MgHf₂ in I4/mmm, No. 139; r2SCAN; shear modulus: 46.5 GPa; modulus of elasticity: 115 GPa; Poisson ratio (ν): 0.23; mass density: 9.31 g/cm3; bulk modulus: 71.3 GPa; A^U: 1.8
Zr₂TiIn₃ in Cmmm, No. 65; r2SCAN; shear modulus: 56.6 GPa; modulus of elasticity: 142 GPa; Poisson ratio (ν): 0.26; mass density: 7.54 g/cm3; bulk modulus: 97.3 GPa; A^U: 0.65
EuYSi₄N₇ in P6₃mc, No. 186; r2SCAN; shear modulus: 109 GPa; modulus of elasticity: 274 GPa; Poisson ratio (ν): 0.25; mass density: 4.89 g/cm3; bulk modulus: 185 GPa; A^U: 0.00
Y₂Cu₃AgGa₄ in P4̄m2, No. 115; r2SCAN; shear modulus: 37.0 GPa; modulus of elasticity: 98.9 GPa; Poisson ratio (ν): 0.34; mass density: 7.19 g/cm3; bulk modulus: 100 GPa; A^U: 1.1